DFT results

Within r²SCAN, NaCaBiO$_{3}$ (space group C2/c, No. 15) is found to have an effective mass of electrons of 0.92 m_e.
Rb$_{4}$MgBr$_{6}$ (space group R$\bar{3}$c, No. 167) was studied in r²SCAN+rVV10 shifted to the HSE06 gap, where its static refractive index n(0) equals 1.68, its high-frequency dielectric constant ε$_{∞}$ equals 2.81, its n at 589 nm equals 1.70, its Δn(λ → ∞) equals 0.008, its birefringence (λ = 589 nm) equals 0.008 and its Abbe number equals 38.
LiAgRuBr6 (space group P-31c) was studied in r²SCAN+rVV10, where its Ag 4d PDOS at E$_{F}$ (states/eV/Ag atom) equals 0.17, its Ru 4d PDOS at E$_{F}$ (states/eV/Ru atom) equals 1.71 and its Br 4p PDOS at E$_{F}$ (states/eV/Br atom) equals 0.20.
Within r²SCAN+rVV10, SrLa$_{2}$Te$_{4}$ (space group Cmcm, No. 63) is found to have an electron effective mass for density of states calculations of 0.78 m_e, an effective density of states in the conduction band at room temperature of 1.7e+19 cm⁻³, a CB1–CB2 separation of 0.00 eV, a hole eff. mass of 0.87 m_e, a hole density-of-states effective mass of 1.3 m_e and a VB effective density of states at room temperature of 3.8e+19 cm⁻³.
Ba$_{3}$Pt$_{2}$Ag$_{4}$ (space group C2/m, No. 12) was studied in r²SCAN, where its absorptive part of the interband relative permittivity at 0.5 eV equals 32, its absorptive part of the interband relative permittivity at 0.75 eV equals 12, its absorptive part of the interband relative permittivity at 1 eV equals 12, its absorptive part of the interband relative permittivity at 1.25 eV equals 16, its absorptive part of the interband relative permittivity at 1.5 eV equals 15 and its absorptive part of the interband relative permittivity at 2 eV equals 11.
Hf$_{2}$Zr$_{2}$Ni$_{2}$In$_{5}$ (space group P2/m, No. 10) was studied in r²SCAN, where its real part of the dielectric function at 633 nm equals 2.8 and its dielectric loss factor ε″ at 633 nm wavelength equals 22.
Within r²SCAN+U, CaCo(SeO4)2 (space group R-3) is found to have a hole eff. mass (ab plane) of 3.6 m_e.
Within r²SCAN+U, K4Np3MoO12 (space group C2/m) is found to have an onset of opposite-spin states below the top of the valence band of 1.38 eV and an opposite-spin conduction band edge above the CBM of 0.12 eV.